At the DFT (PBEsol) level, MoNi5 (Cmmm) shows a θ_D from elastic constants of 495.6 K. At the DFT (LDA) level, SrCa₂P₂ (#164) shows a θ_D from elastic constants of 327.9 K. According to DFT (PBEsol), BaSr₂La₄O₉ (#146) has a θ_D from elastic constants of 287.8 K. According to DFT (LDA), Co₂WAl (#123) has a θ_D from elastic constants of 522.1 K. According to DFT (PBEsol), TaNb4N5 (Amm2) has a θ_D from elastic constants of 733.2 K. At the DFT (PBEsol) level, AlB₂P₂Sb (#156) shows a θ_D from elastic constants of 564.4 K. At the DFT (PBEsol) level, ZnCN₂ (#119) shows a θ_D from elastic constants of 344.6 K. According to DFT (PBEsol), Zr₂CSn (#166) has a θ_D from elastic constants of 371.8 K. According to DFT (PBEsol), tetragonal LaSeF has a θ_D from elastic constants of 311.6 K. According to DFT (r2SCAN), SrPbHf₂S₄O₂ (#44) has a θ_D from elastic constants of 299.1 K. According to rVV10, InAl3P3Sb (P3m1) has a θ_D from elastic constants of 363.5 K. At the DFT (PBEsol) level, ScAl2Ga2N5 (R3m) shows a θ_D from elastic constants of 586.8 K. According to HSE03, LaNiCuGa (#160) has a θ_D from elastic constants of 265.5 K. According to DFT (PBEsol), LiSrAs (P-6m2) has a θ_D from elastic constants of 309.0 K. At the MACE-MPA-0 (machine-learned potential) level, Pt3Se6S2 (P1) shows a θ_D from elastic constants of 246.8 K. According to GAM, HfZrC (#156) has a θ_D from elastic constants of 334.2 K.